Within DFT-r2SCAN, interstitial oxygen neighboring germanium incorporated on the silicon sublattice (O$_{\mathrm{i}}$–Ge$_{\mathrm{Si}}$) in α-quartz silica (No. 154) (net charge -2 e) (remark: such values missed their lab check) is found to have an O 1s XPS binding energy shift from the pristine host (initial-state approximation, one atom 0.6 Å away from the defect center) of -3.79 eV, an O 1s XPS binding energy shift from the pristine host (initial-state approximation, one atom 1.8 Å away from the defect center) of -3.21 eV, an O 1s XPS binding energy shift from the pristine host (initial-state approximation, one atom 2.3 Å away from the defect center) of -3.56 eV, an O 1s XPS binding energy shift from the pristine host (initial-state approximation, one atom 2.5 Å away from the defect center) of -2.55 eV, an O 1s XPS binding energy shift from the pristine host (initial-state approximation, one atom 2.6 Å away from the defect center) of -2.51 eV and an initial-state O 1s core-level binding-energy shift relative to the perfect crystal (single atom 3.0 Å from the defect center, lower value of the 2 inequivalent sites at that distance) of -2.49 eV.